DFT results

Calculations on an O atom (neighbours Ga at 1.86 Å (which has 4 O), Zn at 2.02 Å (4 O), In at 2.19 Å (5 O), In at 2.26 Å (6 O); 2.57 Å from the defect) at an O vacancy (charge 0; the missing O was bonded to 2 In, 1 Ga and 1 Zn; nearest metals In at 2.1 Å, Zn at 2.2 Å, In at 2.3 Å, Ga at 2.4 Å and Zn at 3.3 Å) in amorphous InGaZnO4 with r2SCAN (remark: such values missed their lab check; a learned potential made the glass) yield a ¹⁷O quadrupolar coupling constant C_Q of 3.20 MHz and an EFG tensor asymmetry of 0.47.